DFT results

## FeRh2Cd in P4/mmm
PBEsol+DMFT at 600 K with a fixed double counting, paramagnetic results
DMFT gap in the paramagnetic phase: 0.0 eV
largest single-axis instantaneous local moment from dynamical mean-field theory: 3.09 μ_B
maximum persistent local moment μ_loc (one Cartesian component, paramagnetic DMFT): 2.93 μ_B

## Al7Ca2 in R-3m
r2SCAN meta-GGA results
V/N: 20.1 Å³ per atom